First-principles data

Within r2SCAN+rVV10, the band of the O-H stretch of weakly hydrogen-bonded OH bonded to Si (the lower in wavenumber of 2 such; 2 modes per cell) at the reacting site before the step O-H* + HfCp(NMe2)3 → O-Hf(C5H5)(NMe2)2* + HNMe2 on α-cristobalite SiO2(101) with 4.9 single silanols per nm² (1.6 nm² cell) (remark: such values missed their lab check in r2SCAN+rVV10; rough for a hydrogen-bonded group) is found to have an anharmonic wavenumber (Morse estimate) of 3499 cm-1. The band of the O-H stretch of hydrogen-bonded OH bonded to two Al (the 2nd highest in wavenumber of 4 such; one mode per cell) at the reacting site after the step O-H* + (O)2HfCl2* → (O)3HfCl* + HCl (earlier: HfCl4 binds at O-H and loses Cl as HCl, then the grafted group loses Cl as HCl to another O-H) on α-Al₂O₃(0001) (hydroxylated, bridging OH: 15.3 nm⁻²) (cell area 1.4 nm²) was studied in r2SCAN+rVV10 (remark: such values missed their lab check in r2SCAN+rVV10; the product may have lower forms; rough for a hydrogen-bonded group), where its anharmonic wavenumber (Morse estimate) equals 3564 cm-1. The band of the O-H stretch of hydrogen-bonded OH bonded to Si (3 modes per cell) at the reacting site before the step O-H* + HfCl4 → O-HfCl3* + HCl on β-Si3N4(0001) with 6.0 OH and 6.0 NH per nm² (1.5 nm² cell) was studied in r2SCAN+rVV10 (remark: such values missed their lab check in r2SCAN+rVV10; rough for a hydrogen-bonded group), where its anharmonic wavenumber (Morse estimate) equals 3392 cm-1.